{"compound": "wurtzite ZnO with Mg on 66.7% of the cation sites", "system": "stress-free, one quasi-random Mg32Zn16O48 cell", "method": "DFT-r2SCAN", "remark": "not checked against measurements", "open-circuit longitudinal sound velocity along the c axis [km/s]": 7.36}
{"compound": "wurtzite AlN doped with Si (18.8% of cation sites), charge-compensated by cation vacancies (6.25% of cation sites)", "system": "cell and ions relaxed to zero stress, single Al36Si9N48 SQS cell", "method": "DFT (LDA)", "open-circuit longitudinal sound velocity along the c axis [km/s]": 10.53}
{"compound": "lutetium-doped wurtzite GaN (16.7% of cation sites)", "system": "(0001) film, biaxial strain ε = -2%, one quasi-random cation arrangement in a Ga40Lu8N48 cell", "method": "DFT-r2SCAN", "remark": "not checked against measurements", "open-circuit longitudinal sound velocity along the c axis [km/s]": 6.92}
{"compound": "indium-doped wurtzite GaN (8.33% of cation sites)", "system": "(0001) film, biaxial strain ε = -3%, one quasi-random cation arrangement in a Ga44In4N48 cell", "method": "DFT-PBEsol", "remark": "not checked against measurements", "open-circuit longitudinal sound velocity along the c axis [km/s]": 8.11}
{"compound": "wurtzite ZnO with Be on 8.33% of the cation sites", "system": "(0001) film at -3% biaxial strain, one quasi-random Zn44Be4O48 cell", "method": "DFT-PBEsol", "remark": "not checked against measurements", "open-circuit longitudinal sound velocity along the c axis [km/s]": 7.10}
{"compound": "wurtzite Al0.67Sc0.33N in which Zn replaces 8.33% of the cations and O replaces 8.33% of the anions", "system": "cell and ions relaxed to zero stress, single Al28Sc16Zn4N44O4 SQS cell", "method": "DFT-r2SCAN", "open-circuit longitudinal sound velocity along the c axis [km/s]": 8.22}
{"compound": "wurtzite GaN with Li on 4.17% of the cation sites and Zr on 8.33% of the cation sites", "system": "stress-free, one quasi-random Ga42Zr4Li2N48 cell", "method": "DFT-PBEsol", "remark": "not checked against measurements", "open-circuit longitudinal sound velocity along the c axis [km/s]": 7.38}
{"compound": "wurtzite Zn0.67Mg0.33O doped with Sn (2.08% of cation sites), charge-compensated by cation vacancies (2.08% of cation sites)", "system": "cell and ions relaxed to zero stress, single Zn30Mg16SnO48 SQS cell", "method": "r2SCAN+rVV10", "remark": "not checked against measurements; linear only in small strains", "open-circuit longitudinal sound velocity along the c axis [km/s]": 6.06}
{"compound": "wurtzite AlN with 6.25% Zn and 2.08% Mo on the cation sublattice", "system": "cell and ions relaxed to zero stress, single Al44Zn3MoN48 SQS cell", "method": "DFT-HSE06", "open-circuit longitudinal sound velocity along the c axis [km/s]": 10.27}
{"compound": "wurtzite AlN with 16.7% Mg and 8.33% Ta on the cation sublattice", "system": "(0001) film, biaxial strain ε = +1%, one quasi-random cation arrangement in an Al36Mg8Ta4N48 cell", "method": "r2SCAN+rVV10", "remark": "not checked against measurements", "open-circuit longitudinal sound velocity along the c axis [km/s]": 8.70}
{"compound": "wurtzite AlN with 8.33% Mg and 8.33% Si on the cation sublattice", "system": "(0001) film, biaxial strain ε = +3%, one quasi-random cation arrangement in an Al40Mg4Si4N48 cell", "method": "r2SCAN+rVV10", "remark": "not checked against measurements", "open-circuit longitudinal sound velocity along the c axis [km/s]": 10.21}
{"compound": "wurtzite Zn0.67Mg0.33O doped with Sn (4.17% of cation sites), charge-compensated by cation vacancies (4.17% of cation sites)", "system": "cell and ions relaxed to zero stress, single Zn28Mg16Sn2O48 SQS cell", "method": "DFT (LDA)", "remark": "not checked against measurements", "open-circuit longitudinal sound velocity along the c axis [km/s]": 5.86}